Simulation summary

surface step MoHCl3* + H* → MoCl3* + H2* on the (110) face of molybdenum | rev-vdW-DF2 (remark: this method puts whole depositions too far uphill) | surface reaction energy ΔE, each adsorbate in its own cell: 1.50 eV
the reaction Rh(C2H4)(Cp)* → Rh(C2H4)* + (Cp)* on Rh(211) | optB88-vdW//rev-vdW-DF2 (remark: this method puts whole depositions too far uphill) | surface reaction energy ΔE, each adsorbate in its own cell: -0.61 eV
reaction Si2H6* → 2 SiH3* on Ni-terminated δ-Ni2Si(100) (axes b < a < c) | optB88-vdW//rev-vdW-DF2 (remark: not checked against measurements) | surface reaction energy ΔE, each adsorbate in its own cell: -0.70 eV
W–F bond cleavage in adsorbed WF on W(110), leaving W* and F* | rev-vdW-DF2 (remark: this method puts whole depositions too far uphill) | surface reaction energy ΔE, each adsorbate in its own cell: 0.62 eV
surface reaction cyclo[CH2CH2CH2CH2CH2CH2CH2CH](ads) → cyclo[CH2CH2CH2CH2CH2CH2CHCH](ads) + H(ads) on Ir(211) | optB88-vdW//rev-vdW-DF2 (remark: not checked against measurements) | surface reaction energy ΔE, each adsorbate in its own cell: -0.78 eV
Ru(0001), with a full layer of H in fcc hollows, reaction aniline → NHPh* + H* (by N-H scission), 1.01 nm² cell | RPBE//r2SCAN+rVV10 (remark: not checked against measurements) | final-state energy with products adsorbed, relative to reactants at infinite separation: 2.40 eV
elementary step Ta(CH2)(CH3)* + * → Ta(CH3)* + CH2* on Al-terminated Al3Ta(110) | optB88-vdW//rev-vdW-DF2 (remark: this method puts whole depositions too far uphill) | surface reaction energy ΔE, each adsorbate in its own cell: 0.70 eV
surface step CH2C* + O* → CHC* + OH* on the (111) face of nickel | r2SCAN+rVV10//rev-vdW-DF2 (remark: not checked against measurements) | surface reaction energy ΔE, each adsorbate in its own cell: -0.07 eV